clean Cu(111) surface, reaction [C6H6N]* + HfCp2Me2 → Me* + [C6H6N]Hf(C5H5)2Me (HfCp2Me2 = bis(cyclopentadienyl)dimethylhafnium) at a full inhibitor layer of aniline (bound by aniline → C6H6N* + ½ H2; 5.4 per nm²), 1.48 nm² cell by rev-vdW-DF2//r²SCAN+rVV10 (remark: not checked against measurements; a surface atom is drawn up, over an unknown barrier) → energy change of reaction from isolated reactants to adsorbed products -0.01 eV, reaction energy including product desorption, relative to the separated reactants 1.33 eV
clean TiN (100) facet, reaction MoO2(acac)2 → C10H13MoO6* + H* (by C-H scission, with the H going to the surface's N; MoO2(acac)2 = bis(acetylacetonato)dioxomolybdenum), 1.78 nm² cell by r²SCAN+rVV10 (remark: not checked against measurements) → energy change of reaction from isolated reactants to adsorbed products -4.81 eV
aminated m-HfO2(001) with 3.8 bridging NH2/nm² and 3.8 bridging OH/nm², reaction O-H* + Ru(tmm)(CO)3 → O-Ru(CO)3(tmm·H)* (Ru(tmm)(CO)3 = tricarbonyl(trimethylenemethane)ruthenium), 1.06 nm² cell by optB88-vdW//r²SCAN+rVV10 (remark: not checked against measurements; the slab has a lower form) → energy change of reaction from isolated reactants to adsorbed products -0.81 eV
α-cristobalite SiO2(101) slab terminated with NH2 at 4.9 groups/nm², reaction N-H* + MoOCl4 → N-MoOCl3* + HCl, 1.63 nm² cell by optB88-vdW//r²SCAN+rVV10 (remark: not checked against measurements; the slab has a lower form; the surface is metastable, as it has a lower form) → reaction energy including product desorption, relative to the separated reactants -0.42 eV